Computed values

| crystal | space group | case | theory | remark | result | observed |
|---|---|---|---|---|---|---|
| Ta₃NbC₄ | Pmm2 | +1.5% strain applied along the [001] axis | LDA | - | cell volume per atom 11.2 Å³ per atom | - |
| Mn3Si | Pm-3m | on the lattice of Ni3Si | GGA-PBEsol | doubtful | mean Fermi speed 2.343 10⁵ m/s | - |
| AlBAs₂ | - | freestanding sheet | HSE06@PBE | - | computed minimum direct band gap 2.228 eV | - |
| alpha-SnCN2H5I3 | Amm2 | +3% uniaxial strain along [010], other dimensions held | LDA | - | CBM effective mass 0.44 m0 | - |
| ThSb₂ | P4/nmm | - | GGA-PBEsol | - | formation enthalpy -0.80 eV per atom | - |
| Al₃PAsSb | Cm | - | PBE+D3(BJ) | - | hole effective mass m_h* harmonically averaged over directions 0.249 m0 | - |
| In₃AlO₆ | R3 | - | GGA-PBE | - | minimum optical phonon frequency ω_min at the Γ point (imaginary modes negative) 127.5 cm⁻¹; ε_∞ (isotropic average) 4.677; mean long-wavelength refractive index 2.163 | - |
| TaPtS₃Se | - | freestanding sheet | r²SCAN | - | work function Φ 4.99 eV | - |
| WGeSn | C2/m | - | GGA-PBEsol | - | cell volume per atom 17.1 Å³ per atom | - |
| GaBP₂ | P3m1 | - | revPBE | - | computed minimum direct band gap 0.855 eV | - |
| RuPb₂TaO₆ | Fm3̄m | - | GGA-PBE | - | cell volume per atom 13.1 Å³ per atom | - |
| orthorhombic MnAl₆ | - | (001) in-plane biaxial strain of +2.25% | GGA-PBE | - | near-Fermi-level density of states (DOS, window half-width ≈ 0.4 eV) 0.356 states/eV per atom; strain energy E_s 9.662 meV atom⁻¹; mean in-plane stress (negative in compression) 4.281 GPa | - |
| bcc Fe | Im-3m | +4.5% biaxial strain in the (111) plane | GGA-PBEsol | - | computed energy gap 0.00 eV | unstrained Fe (Im-3m): band gap 0 eV (a metal, no gap) |
| GeSi₂O₆ | C222 | (001) in-plane biaxial strain of +0.8% | GGA-PBE | doubtful: it includes the strain energy of another functional's geometry | strain energy E_s -1.645 meV atom⁻¹ | - |
| Pb₂ZrTiO₆ | Pmm2 | (010) in-plane biaxial strain of -1% | RPBE | doubtful: it includes the strain energy of another functional's geometry | strain energy E_s 5.564 meV atom⁻¹ | - |
| Nb₃Mo₃AgAl | Pmm2 | - | PET-OMat-S (machine-learned potential) | - | formation enthalpy 0.05 eV per atom | - |
| Cd₃Zn₃S₅Se | P3m1 | +1% strain applied along the [112̄0] axis | Stillinger-Weber (force field) | - | strain energy E_s 0.752 meV atom⁻¹; uniaxial stress (tension positive) 1.046 GPa | - |
| MgZn₃O₄ | I4̄2m | (001) in-plane biaxial strain of -1.5% | rigid-ion Morse (force field) | - | strain energy E_s 1.346 meV atom⁻¹; mean in-plane stress (negative in compression) -1.268 GPa | - |
| ZrSSe | P3m1 | - | r2SCAN+D3(BJ) | - | CBM effective mass 0.62 m0 | - |
| TaNbN₂ | P6̄m2 | (101̄0) in-plane biaxial strain of +3.6% | revTPSS | - | computed energy gap 0.00 eV | - |
| TiO₂ | Pnma | (001) in-plane biaxial strain of -4.5% | GGA-PBEsol | doubtful | minimum optical phonon frequency ω_min at the Γ point (imaginary modes negative) 30.54 cm⁻¹ | - |
| GeSi₅ | P3m1 | (0001) in-plane biaxial strain of +2% | GFN1-xTB (tight binding) | - | cell volume per atom 23.1 Å³ per atom | - |
| Sn2ZrTiO6 | P4mm | - | GGA-PBE | - | hole effective mass m_h* harmonically averaged over directions 0.541 m0; total-energy difference E − E_Amm2 -8.14 meV atom⁻¹ | - |
| CsCoAlF₆ | Imma | - | PBE+U | - | maximum site-projected spin moment 2.810 Bohr magnetons | - |